Task: estimate the HSE result for Nb6Mo5Pt(0 0 1) surface in Immm (film thickness 13.5 Å).
Answer: density of states N(E) averaged over approximately EF ± 0.2 eV 0.567 states/eV per atom

Q: What does TASK give for Ti4GaAlN2 in P-6m2?
A: The density of states N(E) averaged over approximately EF ± 0.2 eV is 0.400 states/eV per atom.

Q: What does GGA-PBEsol give for ordered Mg2IrGe0.5Si0.5(11-20) surface in P-6m2 (film thickness 6.3 Å) (remark: doubtful)?
A: The density of states N(E) averaged over approximately EF ± 0.2 eV is 0.503 states/eV per atom.

Q: What does HSE give for the (110) surface of Zr3AlN in Cmcm (12.8 Å film)?
A: The density of states N(E) averaged over approximately EF ± 0.2 eV is 0.562 states/eV per atom.

Task: estimate the r²SCAN result for NbW2Mo8(1 0 0) surface in C2/m (film thickness 11.2 Å).
Answer: density of states N(E) averaged over approximately EF ± 0.2 eV 0.729 states/eV per atom

Q: What does MS-B86bl give for MnNiP(1 0 0) surface in P4/nmm (film thickness 8.4 Å)?
A: The density of states N(E) averaged over approximately EF ± 0.2 eV is 0.554 states/eV per atom, the spin polarisation of the electronic states near the Fermi level is -11.29 % and the highest spin moment of any atom is 3.828 μB.

Q: What does r²SCAN give for Cu3Sn(1 0 0) surface in I4/mmm (film thickness 5.7 Å) (remark: doubtful)?
A: The density of states N(E) averaged over approximately EF ± 0.2 eV is 0.406 states/eV per atom.

Q: What does r²SCAN give for BaIr in P63/mmc?
A: The density of states N(E) averaged over approximately EF ± 0.2 eV is 1.335 states/eV per atom.

Q: What does r²SCAN+SOC give for ZrV3C4 in R-3m?
A: The density of states N(E) averaged over approximately EF ± 0.2 eV is 0.479 states/eV per atom.

Q: What does HSE give for a thin film exposing the (001) face of CoPt (thickness of about 7 Å, with substitution of the outermost Pt by Pd)?
A: The density of states N(E) averaged over approximately EF ± 0.2 eV is 0.261 states/eV per atom, the spin polarisation of the electronic states near the Fermi level is -1.60 % and the highest spin moment of any atom is 2.111 μB.

Q: What does r²SCAN+D3(BJ) give for MoReS3Se in Cm?
A: The density of states N(E) averaged over approximately EF ± 0.2 eV is 0.466 states/eV per atom.

Q: What does rev-vdW-DF2 give for WRh3(0 0 1) surface in Pmmn (film thickness 9.5 Å)?
A: The density of states N(E) averaged over approximately EF ± 0.2 eV is 1.095 states/eV per atom.

Task: estimate the r²SCAN+SOC result for Ta2Mo(11-20) surface in P-3m1 (film thickness 9.1 Å).
Answer: density of states N(E) averaged over approximately EF ± 0.2 eV 0.935 states/eV per atom

Q: What does WC give for Sc3Cu2Al(1 0 1) surface in P4/mmm (film thickness 12.3 Å)?
A: The density of states N(E) averaged over approximately EF ± 0.2 eV is 0.886 states/eV per atom.

Task: estimate the HSEsol result for PrCoGe3 in I4mm.
Answer: density of states N(E) averaged over approximately EF ± 0.2 eV 0.271 states/eV per atom, spin polarisation of the electronic states near the Fermi level 4.00 % and highest spin moment of any atom 2.015 μB

Q: What does optPBE-vdW give for Y4ZnC2Bi in P-6m2?
A: The density of states N(E) averaged over approximately EF ± 0.2 eV is 0.766 states/eV per atom.